Calculated properties

| Crystal | Space group | Functional | Result |
|---|---|---|---|
| ScCu2InO4 | P-3m1 | r2SCAN meta-GGA | elastic stiffness constant C13 108.1 GPa; elastic stiffness constant C33 373.6 GPa; elastic stiffness constant C44 19.94 GPa; Poisson's ratio (Hill) 0.361; longitudinal sound velocity v_l (polycrystalline) 6.082 km s⁻¹; polycrystalline transverse sound velocity 2.834 km s⁻¹ |
| Al2MoO6 | P42/mnm | r2SCAN meta-GGA | elastic stiffness constant C13 141.5 GPa; elastic stiffness constant C33 516.1 GPa; elastic stiffness constant C44 143.9 GPa; Poisson's ratio (Hill) 0.256; longitudinal sound velocity v_l (polycrystalline) 9.366 km s⁻¹; polycrystalline transverse sound velocity 5.360 km s⁻¹ |
| FeMnNiPt | P4mm | DFT (PBEsol) | elastic stiffness constant C13 164.3 GPa; elastic stiffness constant C33 285.2 GPa; elastic stiffness constant C44 117.6 GPa; Poisson's ratio (Hill) 0.299; longitudinal sound velocity v_l (polycrystalline) 5.149 km s⁻¹; polycrystalline transverse sound velocity 2.758 km s⁻¹ |
| Mo2Se7TeW2 | P3m1 | PBE+D3(BJ) | elastic stiffness constant C13 13.43 GPa; elastic stiffness constant C33 67.18 GPa; elastic stiffness constant C44 23.28 GPa; Poisson's ratio (Hill) 0.195 |